DFT results

C2H6Mg (space group P21/c) was studied in rVV10, where its calculated band gap equals 3.36 eV.

Within r²SCAN, tetragonal Sr$_2$CdO$_3$ (space group I4/mmm) (remark: doubtful) is found to have a hole mass (harmonic mean over directions) of 1.345 m_e.

Within r2SCAN+D3(BJ), Sr2NiO2Br2 (space group I4/mmm) (spins alternating (101) planes) is found to have a net magnetic moment of 0.00 μB/atom.

Within HSE06, Ag2In4BiSbSe4 (space group C222) is found to have a volume of 31.0 Å³/atom.

cubic Ga$_4$As$_3$Bi (space group P-43m) was studied in r²SCAN, where its lattice constant a equals 5.840 Å, its density equals 5.941 g/cm³ and its mean distance to the nearest neighbour equals 2.511 Å.

orthorhombic TaNbB$_4$ (space group Cmmm) was studied in PBEsol, where its formation energy equals -0.76 eV/atom.

Within B3LYP, trigonal In$_3$NP$_2$ (space group P3m1) (remark: doubtful: the run may have ended in a false, metastable or unconverged electronic or spin state) is found to have a calculated band gap of 0.00 eV.

NdMgPO (space group R-3m) (-0.8% biaxial strain in the (11-20) plane) was studied in PBEsol, where its largest spin moment on one atom equals 2.842 μB, its energy relative to the unstrained cell equals 1.191 meV/atom and its mean in-plane stress, positive in tension equals -1.189 GPa.

Within MACE-MPA-0 (machine-learned potential), orthorhombic Mg$_2$AgAuS$_4$ (space group Cmmm) is found to have a bulk modulus of 59 GPa.

Within HSE06, rhombohedral SrIn$_2$SnO$_6$ (space group R-3) (+1% (0001) biaxial strain) is found to have a calculated band gap of 3.83 eV.

rhombohedral NaLi$_2$WF$_6$ (space group R-3) was studied in MS1 (remark: doubtful: a missing or small moment may come from starting with too little spin, or none), where its calculated band gap equals 0.00 eV.

Within r2SCAN+D3(BJ), trigonal Sr$_3$Ga$_3$Ge$_2$TaO$_{14}$ (space group P321) (+2% (0001) biaxial strain) is found to have a volume of 13.8 Å³/atom.

C10H12N2 (space group Cc) (at 0.5 GPa) was studied in r2SCAN0, where its calculated band gap equals 4.75 eV.

Within HSE06, tetragonal MnNi$_2$Mg$_3$ (space group P4/mmm) (remark: not the ground state; doubtful: it relaxed to a cell whose proportions differ from the given one's by over 8%) is found to have a density of states within about 0.4 eV of the Fermi level of 0.311 states/eV per atom, a spin polarisation near the Fermi level of 10.85 % and a largest spin moment on one atom of 4.584 μB.

Within r²SCAN, orthorhombic TiMoAs$_2$ (space group Pmc2$_1$) (+1% uniaxial strain parallel to [001]) is found to have a lattice constant a of 3.419 Å, a lattice constant b of 6.379 Å, a lattice constant c of 6.162 Å, a density of 7.258 g/cm³, a mean distance to the nearest neighbour of 2.514 Å and a shortest distance from Ti to its first shell of neighbours of 2.505 Å.

Within r²SCAN, tetragonal ditantalum boride (Ta$_2$B) (space group I4/mcm) (+1.5% (001) biaxial strain) is found to have a reflectance at 589 nm of 49.65 %, a refractive index at 589 nm of 3.886, an extinction coefficient at 589 nm of 2.645, a refractive index at 193 nm of 2.386 and an extinction coefficient at 193 nm of 2.000.

tetragonal AuAg$_4$Zn$_4$ (space group I4/mmm) was studied in HISS, where its calculated band gap equals 0.00 eV.

Within GFN1-xTB (tight binding), monoclinic Ga$_3$AlAs$_4$ (space group Cm) is found to have a volume of 23.4 Å³/atom.

naphthalene (C$_{10}$H$_8$) (under 0.5 GPa) was studied in HSE06+D3, where its longest distance from H to its first shell of neighbours equals 1.084 Å and its change in volume equals -4.096 %.

cubic CoTa (space group Pm-3m) was studied in SCAN (remark: not the ground state), where its net magnetic moment equals 0.95 μB/atom.

MnPt7Si2 (space group I4/mmm) (-3% uniaxial strain along [001]) was studied in PBEsol+DMFT, where its largest lasting moment of a d shell in the paramagnet equals 4.030 μB and its largest instantaneous moment of a d shell equals 4.124 μB.

rhombohedral Sc$_4$CoZnAlGa (space group R3m) was studied in PBEsol, where its net magnetic moment equals 0.07 μB/atom.

In the lab, unstrained PbO2 (β, P42/mnm) shows an optical gap of 1.7 eV. orthorhombic plumbic oxide (PbO$_2$) (space group Pnma) (+1% uniaxial strain parallel to [010]) was studied in HSE06 (remark: doubtful), where its calculated band gap equals 0.41 eV.

tetragonal ZrNi$_2$Sb$_2$ (space group I4/mmm) was studied in MS-PBEl, where its reflectance at 589 nm equals 51.93 %, its refractive index at 589 nm equals 3.018, its extinction coefficient at 589 nm equals 2.995, its refractive index at 193 nm equals 1.749 and its extinction coefficient at 193 nm equals 2.385.